Simulation summary

| Crystal | Space group | System | Method | Result |
|---|---|---|---|---|
| Zn6S2TeSe3 | P1 | -0.75% uniaxial strain along [001] | Stillinger-Weber (force field) | ΔE vs. the undeformed cell 0.391 meV per atom; σ$_{uniaxial}$ (tensile > 0) -0.715 GPa |
| CsRbK$_{2}$Au$_{2}$Sb$_{2}$ | Pm | -0.5% isotropic strain within the (001) plane | r²SCAN | ΔE vs. the undeformed cell 0.073 meV per atom; mean in-plane normal stress in the tension-positive convention -0.063 GPa |